Task: estimate the harmonic transition-state theory on rev-vdW-DF2 result for the reaction Ni(CH2CHCH2)(Cp)* → Ni(CH2CHCH2)* + (Cp)* on Ni/Si-terminated NiSi(111) (remark: this method missed its lab check on barriers; DFT didn't follow the whole path).
Answer: log10 of the forward rate constant in s⁻¹ at 200 °C 9.3, log10 of the forward rate constant in s⁻¹ at 300 °C 10.0, log10 of the forward rate constant in s⁻¹ at 400 °C 10.4, base-10 logarithm of the per-site reverse rate constant in s⁻¹ at 300 °C and unit coverages -9.7 and log10 of the reaction probability per gas-surface collision at 300 °C 0.0

Q: What does harmonic transition-state theory on r²SCAN+rVV10//rev-vdW-DF2 give for the reaction Al(CH3)2* + MoOF4* → Al(CH3)2F* + MoOF3* on Mo(110) (remark: the same calculation in rev-vdW-DF2 missed its lab check on barriers; only an estimate, as no saddle converged)?
A: The log10 of the forward rate constant in site⁻¹ s⁻¹ at 200 °C and unit coverages is 12.0, the log10 of the forward rate constant in site⁻¹ s⁻¹ at 300 °C and unit coverages is 12.2 and the log10 of the forward rate constant in site⁻¹ s⁻¹ at 400 °C and unit coverages is 12.3.

Q: What does harmonic transition-state theory on RPBE//rev-vdW-DF2 give for the dissociation of SiH3Cl* into SiH2Cl* and H* on the Si-terminated CoSi2(111) surface precovered with 16.1 Si atoms/nm² (1.12 nm² cell) (remark: DFT didn't follow the whole path; the reactant is unbound in this method, so this means little)?
A: The log10 of the forward rate constant in s⁻¹ at 200 °C is 5.1, the log10 of the forward rate constant in s⁻¹ at 300 °C is 6.2 and the log10 of the forward rate constant in s⁻¹ at 400 °C is 7.0.

Q: What does harmonic transition-state theory on RPBE//rev-vdW-DF2 give for the reaction CH2C(O)CHC(CH2)O* → CH2C(O)CHC(CH)O* + H* on Pt(111)?
A: The log10 of the forward rate constant in s⁻¹ at 200 °C is 7.5, the log10 of the forward rate constant in s⁻¹ at 300 °C is 8.6, the log10 of the forward rate constant in s⁻¹ at 400 °C is 9.4 and the base-10 logarithm of the per-site reverse rate constant in s⁻¹ at 300 °C and unit coverages is 6.7.

Task: estimate the harmonic transition-state theory on r²SCAN+rVV10//rev-vdW-DF2 result for the reaction SiH2OC(CH3)(CHC(CH3)(O))* → acac* + SiH2* on Ru/Si-terminated CsCl-type RuSi(110) (acac: acetylacetonate) (remark: the same calculation in rev-vdW-DF2 missed its lab check on barriers).
Answer: log10 of the forward rate constant in s⁻¹ at 200 °C 2.2, log10 of the forward rate constant in s⁻¹ at 300 °C 4.3, log10 of the forward rate constant in s⁻¹ at 400 °C 5.7 and base-10 logarithm of the per-site reverse rate constant in s⁻¹ at 300 °C and unit coverages 9.3

Task: estimate the harmonic transition-state theory on RPBE//rev-vdW-DF2 result for the reaction CH3CH2CH* → CH3CH2C* + H* on Si-terminated ZrSi2(021) (axes c < a < b).
Answer: log10 of the forward rate constant in s⁻¹ at 200 °C 4.9, log10 of the forward rate constant in s⁻¹ at 300 °C 6.3, log10 of the forward rate constant in s⁻¹ at 400 °C 7.3 and base-10 logarithm of the per-site reverse rate constant in s⁻¹ at 300 °C and unit coverages 4.0

Task: estimate the harmonic transition-state theory on optB88-vdW//rev-vdW-DF2 result for CH3CO* → CH3* + CO* on W(110) (remark: the same calculation in rev-vdW-DF2 missed its lab check on barriers).
Answer: log10 of the forward rate constant in s⁻¹ at 200 °C -2.0, log10 of the forward rate constant in s⁻¹ at 300 °C 0.7, log10 of the forward rate constant in s⁻¹ at 400 °C 2.7 and base-10 logarithm of the per-site reverse rate constant in s⁻¹ at 300 °C and unit coverages 0.9

Q: What does harmonic transition-state theory on RPBE//rev-vdW-DF2 give for the reaction Ru(acac)(CO)* → Ru(CO)* + acac* on Ru(10-15) (acac: acetylacetonate) (remark: the barrier may be too low, as DFT didn't follow the whole path)?
A: The log10 of the forward rate constant in s⁻¹ at 200 °C is 8.1, the log10 of the forward rate constant in s⁻¹ at 300 °C is 8.9, the log10 of the forward rate constant in s⁻¹ at 400 °C is 9.4 and the base-10 logarithm of the per-site reverse rate constant in s⁻¹ at 300 °C and unit coverages is 6.1.